| compound | case | functional | remark | forward barrier [eV] | reverse barrier [eV] | reaction energy (final less initial state) [eV] |
|---|---|---|---|---|---|---|
| Si(110) surface covered with SiO2 | Si dangling bond (backed by three Si, a centre of the Pb family) near the interface, 0.9 Å into the Si from interface 1, total charge 0, reaction: Si• + H2 → Si-H + H | r²SCAN | one path at one site in one model; the released atom ends up bonded, not free; the same calculation in HSE06 missed its lab check | 0.98 | 0.88 | 0.10 |
| near-interface C dangling bond with three Si back-bonds at SiO2 on both polar faces of 4H-SiC, in model 3 | 0.8 Å into the 4H-SiC from interface 2, the C face, (000-1), of 4H-SiC against SiO2, total charge 0, reaction: C• + H2 → C-H + H | HSE06 | one path at one site in one model; this method missed its lab check | 0.06 | 0.25 | -0.19 |